Simulation summary

1. SnSi7C8 (R3m), -1% uniaxial strain along [11-20]: PET-OMAD-S (machine-learned potential) energy relative to the unstrained cell 1.398 meV/atom, uniaxial stress, positive in tension -4.046 GPa